Simulation summary

## wurtzite AlN [P6_3mc], O–Ga defect pair (ON–GaAl), charge -1, C1 but nearly Cs symmetry, atom: the defect's O, with 3 Al as neighbours
DFT (r2SCAN) results
largest wavenumber from the one-atom partial Hessian (rest of the lattice frozen): 666 1/cm
ν̃_E (intermediate-stiffness axis, all other atoms fixed): 585 1/cm
Einstein-oscillator wavenumber ν̃_E for one atom vibrating along its axis of smallest force constant in an otherwise rigid lattice: 376 1/cm

## 4H-SiC [P6_3mc], Al on the Si site (AlSi), 4H polytype, charge -1, C3v symmetry, atom: the defect's Al, with 4 C as neighbours
RPBE at r2SCAN's lattice results
largest wavenumber from the one-atom partial Hessian (rest of the lattice frozen): 446 1/cm